r²SCAN molecular dynamics run on α-cristobalite SiO2(101) with 4.9 F per nm², then modified (added HF: 3.7 per nm²), recoil ejection of OSiF2(OH) from the surface, kick along the outward normal to the group OSiF2(OH) as a whole, which has 1 O-Si bond to the surface and whose O lies 2.60 Å below the highest atom, 1.63 nm² cell at 0 K, one trajectory after a recoil of 12.48 eV finished: outward normal displacement Δz of OSiF2(OH) at 152.47 fs = 3.50 Å, outward normal displacement Δz of OSiF2(OH) at 195.97 fs = 4.01 Å, outward normal displacement Δz of OSiF2(OH) at 248.18 fs = 4.50 Å